First-principles data

HSE06 on r2SCAN geometries run on InGaZnO₄ (amorphous), O atom (bonded to 1 In, 1 Ga and 2 Zn; 3.73 Å from the defect) at interstitial H (charge -1; as a hydroxyl; nearest metals Zn at 2.2 Å, Zn at 2.3 Å, Ga at 2.4 Å, In at 2.7 Å and In at 3.0 Å) (remark: such values missed their lab check; a learned potential made the glass; it may ionize in a larger cell; metals trap two of the electrons, and in HSE06 such forms are almost never as stable as charge +1; includes a lasting rearrangement of the glass) finished: ¹⁷O C_Q = 2.88 MHz